DFT results

Ba3Sn2O7 (I4/mmm) by derived from r2SCAN, and from the RPA on the lowest face (on RPBE's orbitals, with r2SCAN's relaxation) → Griffith toughness by the RPA 0.47 MPa √m